Calculated properties

| Compound | Symmetry | Functional | Result |
|---|---|---|---|
| PbZnSSe | #160 | PBEsol | mh* (harmonic average over directions) 0.393 m_e |
| Ru2PtNiAl4 | P4mm | r2SCAN | single-crystal elastic constant C33 362.9 GPa; single-crystal elastic constant C44 108.4 GPa; Poisson's ratio from the Hill-averaged bulk and shear moduli 0.284; polycrystalline P-wave velocity 6.175 km/s; transverse wave speed cT in a polycrystalline solid 3.393 km/s; Debye temperature ΘD from the average sound velocity 476.8 K |